First-principles data

zinc-blende gallium arsenide (F-43m, no. 216), Ir_Ga by r2SCAN (remark: the spin is unsure) -> N_unpaired (q = +2) 0.0, N_unpaired (q = +1) 1, N_unpaired (q = 0) 0.0, N_unpaired (q = -1) 1, μ_Ir in the PAW sphere at defect charge state q = +1 0.40 μB, μ_Ir in the PAW sphere at defect charge state q = -1 0.43 μB